DFT results

HSE06 (relaxed in HSE06) predicts that substitutional N at the O site in a-InGaZnO with In:Ga:Zn = 2:3:1 (site: O, original neighbors: Ga 1.88 Å, Ga 2.02 Å, Zn 2.12 Å, In 2.22 Å) (remark: a learned potential made the glass; not checked against measurements, and a related check on crystals missed; the RPA puts such levels lower in energy; one site in one model) has a (+/−) transition level below the conduction band of 1.38 eV.
hybrid DFT (HSE06) gives substitutional Cl at the O site in a-InGaZnO with In:Ga:Zn = 1:1:2 (site: O, original neighbors: Zn 1.94 Å, Zn 2.00 Å, In 2.12 Å, Ga 2.14 Å) (remark: a learned potential made the glass; not checked against measurements; one site in one model; includes a lasting rearrangement of the glass) a (+/−) transition level below the conduction band of -0.62 eV.
hybrid DFT (HSE06) predicts that N occupying the oxygen site in underdense a-InGaZnO<sub>4</sub> (ρ = 5.53 g cm⁻³) (nearest neighbors of the original O atom: Ga (1.86 Å), Zn (1.94 Å), In (2.32 Å), In (2.40 Å)) (remark: a learned potential made the glass; not checked against measurements, and a related check on crystals missed; the RPA puts such levels lower in energy; one site in one model) has a (+/−) transition level below the conduction band of 1.06 eV.
HISS predicts that molecular O<sub>2</sub> at an interstitial site in a-In-Zn-O (In:Zn atomic ratio 5:1) (at a site beside a void where it rests at charge 0 as a triplet O2 molecule, with O bonded to In at 2.64 Å, and O bonded to In at 2.47 Å) (remark: a learned potential made the glass; not checked against measurements, and a related check on crystals missed; one site in one model; includes a lasting rearrangement of the glass) has a (0/2−) transition level below the conduction band of 0.68 eV and a (−/2−) double acceptor level below the conduction band of 0.24 eV.
DD-PBE0 gives substitutional F at the O site in a-InGaZnO with In:Ga:Zn = 1:3:2 (oxygen site, original nearest neighbors: Ga 1.84 Å, Zn 1.89 Å, In 2.16 Å) (remark: a learned potential made the glass; not checked against measurements; one site in one model; may include the glass's own relaxation; the ion has left its site, so it's more like an interstitial near a neutral vacancy) a (+/−) transition level below the conduction band of 0.10 eV.
DD-PBE0 predicts that O at an interstitial site in amorphous In-Ga-Zn oxide (In:Ga:Zn = 1:4:1 at. ratio) (at a site where it rests at charge 0 as a peroxide ion, with O bonded to Ga at 1.91 Å, Zn at 1.94 Å, and O bonded to Ga at 1.86 Å, In at 2.26 Å) (remark: a learned potential made the glass; not checked against measurements, and a related check on crystals missed; a single hole may be bound too weakly; one site in one model) has a (−/2−) double acceptor level below the conduction band of 2.26 eV and a (−/2−) double acceptor level above the valence band of 1.87 eV.
DD-PBE0 gives molecular O<sub>2</sub> at an interstitial site in a-In-Ga-O (In:Ga atomic ratio 1:5) (site beside a cavity, triplet O<sub>2</sub> when q = 0, metal-bonded through only one O, O–Ga bond length 2.34 Å) (remark: a learned potential made the glass; not checked against measurements, and a related check on crystals missed; one site in one model) a (0/2−) transition level below the conduction band of 1.57 eV, a (0/−) acceptor level below the conduction band of 1.96 eV and a (−/2−) double acceptor level below the conduction band of 1.18 eV.
DD-PBE0 gives H at an interstitial site in amorphous In-Ga-Zn oxide (In:Ga:Zn = 2:1:1 at. ratio) (171-atom cell, configuration 4) (remark: a learned potential made the glass; not checked against measurements) a +1/-1 charge-state transition level measured downward from the CBM (each charge at its preferred site, non-hydride configurations excluded at -1) of -0.54 eV and a depth of the thermodynamic transition level ε(+1/-1) below the CBM, using the most stable site for each charge of -0.27 eV.
DFT (r2SCAN) predicts that interstitial O in amorphous In2O3 (at a site where it rests at charge 0 as a peroxide ion, with O bonded to In at 2.21 Å, In at 2.45 Å, In at 2.57 Å, and O bonded to In at 2.18 Å, In at 2.23 Å) (remark: a learned potential made the glass; not checked against measurements, and a related check on crystals missed; the RPA puts such levels lower in energy; one site in one model) has a (0/2−) transition level below the conduction band of 0.39 eV.
DFT (r2SCAN) predicts that one N atom replacing one O atom in amorphous In-Zn oxide (In:Zn atomic ratio 1:5) (on a fourfold-coordinated O site with Zn (2.00, 2.11 Å) and In (2.15, 2.21 Å) neighbors in the defect-free host) (remark: a learned potential made the glass; not checked against measurements, and a related check on crystals missed; a single hole may be bound too weakly; one site in one model) has a (+/0) donor level below the conduction band of 0.21 eV, a (0/−) acceptor level below the conduction band of 0.22 eV, a (+/0) donor level above the valence band of 0.84 eV and a (0/−) acceptor level above the valence band of 0.82 eV.
hybrid DFT (HSE06) gives substitutional N at the O site in a-InGaZnO with In:Ga:Zn = 3:1:2 (where the host O had one 1.80 Å bond to Ga and two bonds to In of 2.07 and 2.24 Å) (remark: a learned potential made the glass; not checked against measurements, and a related check on crystals missed; a single hole may be bound too weakly; one site in one model) a (+/0) donor level below the conduction band of 0.11 eV, a (0/−) acceptor level below the conduction band of 0.50 eV, a (+/0) donor level above the valence band of 2.11 eV and a (0/−) acceptor level above the valence band of 1.71 eV.
HSE06 (relaxed in HSE06) gives one N atom replacing one O atom in amorphous In-Zn oxide (In:Zn atomic ratio 1:2) (on a fourfold-coordinated O site with Zn (2.02, 2.04 Å) and In (2.09, 2.16 Å) neighbors in the defect-free host) (remark: a learned potential made the glass; not checked against measurements, and a related check on crystals missed; the RPA puts such levels lower in energy; one site in one model) a (+/−) transition level below the conduction band of 0.45 eV.
HISS gives substitutional F at the O site in a-InGaZnO with In:Ga:Zn = 1:3:6 (on a fourfold-coordinated O site with Ga (1.87, 1.95 Å) and Zn (1.99, 2.33 Å) neighbors in the defect-free host) (remark: a learned potential made the glass; not checked against measurements; one site in one model) a (+/−) transition level below the conduction band of -0.18 eV.
hybrid DFT (HSE06) gives an H at an O vacancy site in amorphous In Ga oxide with In and Ga in the atomic ratio 1:2 (site-averaged (5 sites), 3 Ga around each site) (remark: a learned potential made the glass; not checked against measurements; the RPA puts such levels lower in energy; some of its traps are shallow in r2SCAN, and may ionise in a larger cell) a (+/−) transition level below the conduction band of -0.61 eV and an E<sub>C</sub> − ε(+1/-1) after any downhill hop in each charge state of -0.71 eV.